With r2SCAN ΔSCF on r2SCAN+rVV10 geometries, we obtain for a C atom (bonded to 3 H and Al) of intact adsorbed AlMeCl2 on α-cristobalite SiO2(101) with 2.4 OSiMe3 and 2.4 OH per nm² (coverage 0.61 per nm²) (remark: not checked against measurements; one of several forms of this termination) a core-level C 1s binding-energy shift (relative to C bonded to 3 H and Al in gaseous AlMeCl2) of -2.05 eV, an initial-state part of the C 1s shift (relative to C bonded to 3 H and Al in gaseous AlMeCl2) of -1.19 eV and a final-state (screening) part of the C 1s shift (relative to C bonded to 3 H and Al in gaseous AlMeCl2) of -0.86 eV.
Calculations on a C atom (in C8H8O2Ru; bonded to H, 2 C and Ru; one of 4 alike) of reacted tricarbonyl(1,3-cyclohexadiene)ruthenium (split into C8H8O2Ru (on Ru) and CO (on Ru)) on bare Ru(0001) (coverage 0.99 per nm²) with r2SCAN ΔSCF on r2SCAN+rVV10 geometries (remark: not checked against measurements; other products may be lower; a charge-transfer final state, so the main line may lie higher) yield a core-level C 1s binding-energy shift (relative to C bonded to H, 2 C and Ru in gaseous Ru(chd)(CO)3, a mean over 4 such atoms, after adding the adsorbate-free surface's work function) of -1.49 eV and a final-state (screening) part of the C 1s shift (relative to C bonded to H, 2 C and Ru in gaseous Ru(chd)(CO)3, a mean over 4 such atoms, after adding the adsorbate-free surface's work function) of -2.11 eV.
Calculations on a C atom (bonded to 2 C and S, and to Co of the surface) of intact adsorbed PhSH on clean (0001) surface of cobalt (surface concentration Γ = 1.19 nm⁻²) with PBEsol ΔSCF on r2SCAN+rVV10 geometries (remark: not checked against measurements; at best metastable, as a reacted form is lower) yield a core-level C 1s binding-energy shift (relative to C bonded to 2 C and S in gaseous PhSH, after adding the adsorbate-free surface's work function) of -1.18 eV.
With r2SCAN ΔSCF on r2SCAN+rVV10 geometries, we obtain for a C atom (in C4H10Ga; bonded to 2 H, C and Ga; one of 2 alike) of the adsorbed product of the step O-H* + GaEt3 → O-GaEt2* + C2H6 on hydroxylated monoclinic HfO2(-111), with 2.3 terminal OH and 2.3 bridging OH per nm² (coverage 0.76 per nm²) (remark: not checked against measurements; the product may have lower forms) a ΔBE(C 1s) relative to C bonded to 2 H, C and Ga in gaseous GaEt3 of -0.72 eV, a ΔBE_initial(C 1s) vs C bonded to 2 H, C and Ga in gas-phase GaEt3 of 0.20 eV and a final-state (screening) part of the C 1s shift (relative to C bonded to 2 H, C and Ga in gaseous GaEt3) of -0.92 eV.